{"compound": "amorphous InGaZnO₄ with a low mass density of 5.53 g cm⁻³", "system": "Ga atom (bonded to 4 O at 1.80 to 1.93 Å), quenched sample no. 6, free of defects", "method": "r2SCAN with semicore states", "remark": "such values missed their lab check; a learned potential made the glass", "quadrupole interaction constant C_Q of the ⁷¹Ga nucleus [MHz]": 25.1}